compound	symmetry	theory	formation energy [eV/atom]
C3GaNb2Ti2	P6_3/mmc	r2SCAN	-0.78
GeNa2PuTe4	P2/m	r2SCAN+rVV10	-0.86
Mo2V6W	Fmmm	r2SCAN	-0.06
LaSc2Zn9	R-3m	r2SCAN	-0.37
Ge3Y	Cmcm	r2SCAN	-0.47
CsPS4Sr	P2_1/m	r2SCAN+rVV10	-1.41
Sr2Pd4Sn3	Cmce	r2SCAN	-0.71
F8GaNa2V	Cmmm	r2SCAN+U	-3.06
C2ClCsN2Ni	I4/mmm	r2SCAN	-0.50
GePtSr	P-6m2	r2SCAN	-0.91
Hf6MnRh5	Immm	r2SCAN	-0.76
RuSc2Si2	C2/m	r2SCAN	-0.93